Calculated properties

YFe4Al8 [I4/mmm], -0.8% biaxial strain in the (001) plane; PET-OMat-S (machine-learned potential); volume 14.4 Å³/atom